HfO2 (Pca21), Ti on Hf's site next to a vacancy of O, charge -2, spin 1, on the O site with 4 Hf at a mean 2.18 Å, about C1 symmetry, nucleus: Hf with 6 O at 2.06 to 2.22 Å, 3.21 Å from the atom with the most spin; PBEsol on HSE06 geometries (remark: hardly checked against measurements for such a metal; the electron may be partly the host's own; the isotropic part lacks core polarization); isotropic hyperfine coupling constant of ¹⁷⁷Hf: -5.09 MHz; ¹⁷⁷Hf anisotropic hyperfine parameter b (A∥ = a + 2b): 0.55 MHz
O-site N near the a-HfO2/a-In3GaZn2O8 interface, 2.6 Å into the amorphous In3GaZn2O8 from interface 1, at a site bonded to 3 In + 1 Zn, Fermi level at the VBM of amorphous In3GaZn2O8, against N2 molecules and O2 molecules; r2SCAN (remark: one site in one model; includes a wider rearrangement of the stack; not checked against measurements); E_form(q = +2): 3.62 eV; E_form(q = +1): 4.35 eV